[vdW-DF3-opt1] Ca3Sn in P63/m, (10-10) surface, 12.4 Å film (remark: doubtful: it includes the strain energy of another functional's geometry): E_surf = 0.78 J m-2
[DFT-PBEsol] α-silver aluminate, Cr_Ag, 7.69% Cr doping: theoretical energy gap between occupied and unoccupied states = 0.310 eV
[DFT-PBEsol] Hf1 Ra1 S3 in Pm, no. 6: length of lattice vector a = 4.971 Å, length of lattice vector b = 4.971 Å, c lattice constant = 4.971 Å
[vdW-DF2] Ga1 Rh2 V1 in I4/mmm, no. 139, Ga_V^{0}, calculated in a cell of 32 atoms: electronic density of states near the Fermi level (within about 0.4 eV) = 0.859 states/eV per atom, spin polarization near EF = 4.62 %, cell spin magnetic moment = 0.673 μ_B, highest spin moment of any atom = 0.550 μ_B
[DFT-HSE06] chalcopyrite CuGaTe2 in I-42d, Ag substituting for Cu, 1 in 10: theoretical largest eigenvalue gap in the neighborhood of the Fermi level = 1.370 eV, theoretical energy gap between occupied and unoccupied states = 1.370 eV [measured: undoped CuGaTe2 (chalcopyrite, I-42d): band gap 1.23 eV]
[MACE-MPA-0 (machine-learned potential)] NiAl5 in P4/mmm, (110) surface, 5.9 Å film: E_surf = 1.11 J m-2
[r2SCAN+D3(BJ)] Nb1 O6 Ta2 in P4_2/mnm, no. 136, (001) surface plane, 13.0 Å slab: E_vac − EF = 3.38 eV
[DFT-r2SCAN] Mg2Rh2Al in P4/mbm, Cd substituting for Mg, 1 in 12: length of lattice vector a = 6.300 Å, c lattice constant = 4.141 Å, average distance from the impurity site to the 15 nearest atoms = 3.048 Å, ΔV/V (per-atom volumes) = 0.387 %
[optB88-vdW] MgPt7Ge2Bi2 in Fmmm: electronic density of states near the Fermi level (within about 0.4 eV) = 0.531 states/eV per atom
[HSE12] NiAs-type aluminum phosphide in P6_3/mmc, no. 194, (10-10) surface plane, 15.5 Å slab: theoretical band gap = 0.00 eV [measured: bulk AlP (zincblende, F-43m): band gap 2.45 eV (298 K, indirect)]
[rVV10] Al2 C1 in P6_3/mmc, no. 194, (11-20) surface plane, 9.3 Å slab (remark: doubtful: it includes the strain energy of another functional's geometry): E_surf = 1.66 J m-2
[DFT-r2SCAN] Ir4 Pd1 Sc5 in P4/mmm, no. 123, (110) surface plane, 8.9 Å slab: E_vac − EF = 4.09 eV